formula  space group  case  theory  result
β-trisilicon tetranitride  P6_3/m  P–O defect pair (P_Si–O_i), charge 0, spin 1/2, about Cs symmetry, nucleus: Si with 4 N at 1.73 to 1.75 Å, 3.34 Å from the atom with the most spin, mean of 2 alike  hybrid DFT (HSE06)  net spin on the atom (in its Voronoi cell) 0.000 electrons
4H-carborundum  -  Al–vacancy defect pair (AlSi–VC), 4H polytype, charge 0, spin 1/2, on the hexagonal site of C and the quasi-cubic site of Si, about Cs symmetry, nucleus: Si with 3 C at 1.87 to 1.90 Å, 3.22 Å from the atom with the most spin, mean of 2 alike  DD-PBE0 on HSE06 geometries  net spin on the atom (in its Voronoi cell) 0.099 electrons
elemental silicon (Si)  -  Se–vacancy defect pair (SeSi–VSi), charge +1, spin 1/2, about Cs symmetry, nucleus: Se with 3 Si at 2.43 to 2.44 Å, part of the defect, 3.9 Å from the atom with the most spin  hybrid DFT (HSE06)  net spin on the atom (in its Voronoi cell) 0.009 electrons; net s spin on the atom (in its PAW sphere) 0.001 electrons; net p spin on the atom (in its PAW sphere) 0.001 electrons; net d spin on the atom (in its PAW sphere) 0.001 electrons
monoclinic hafnium(IV) oxide  -  C-for-O substitution (CO), charge +1, spin 1/2, on the O site with 3 Hf at a mean 2.08 Å, about C1 symmetry, nucleus: Hf with 6 O at 2.07 to 2.25 Å and 1 C at 2.20 Å, 2.2 Å from the atom with the most spin  PBEsol on HSE06 geometries  net spin on the atom (in its Voronoi cell) 0.023 electrons